{"compound": "CaFe3Si4O12", "space_group": "C2", "method": "r²SCAN+U", "magnetic moment [μB per atom]": 0.00}